Calculations on Ca2InSbO6 [C2/m] with Hartree-Fock+SOC (remark: without LO-TO splitting) yield a highest zone-center phonon of 856 cm⁻¹.

With r²SCAN, we obtain for ordered K₂Se₀.₅S₂.₅ [Cm] (remark: without LO-TO splitting) a highest zone-center phonon of 456 cm⁻¹.

With rVV10, we obtain for TiPtS3Se [P3m1] (+1.6% biaxial strain in the (0001) plane) (remark: without LO-TO splitting) a highest zone-center phonon of 311 cm⁻¹.

Calculations on ZnO2 [Pa-3] (+3% biaxial strain in the (001) plane, other dimensions held) with HSE06 (remark: without LO-TO splitting) yield a highest zone-center phonon of 942 cm⁻¹.

With PET-OMAD-S (machine-learned potential), we obtain for Ca2NF [R-3m] (remark: without LO-TO splitting) a highest zone-center phonon of 476 cm⁻¹.

Calculations on F6 Sr1 Zn2 [P-31m] (-1% uniaxial strain parallel to [1-100]) with PBEsol (remark: without LO-TO splitting) yield a highest zone-center phonon of 440 cm⁻¹.

Calculations on MgCdSe2 [P-4m2] with r²SCAN (remark: without LO-TO splitting) yield a highest zone-center phonon of 314 cm⁻¹.

With PBEsol, we obtain for Cu2 S3 Se1 Si1 Sr1 [P1] (under biaxial strain of +1.6% in the (001) plane, other dimensions fixed) (remark: without LO-TO splitting) a highest zone-center phonon of 481 cm⁻¹.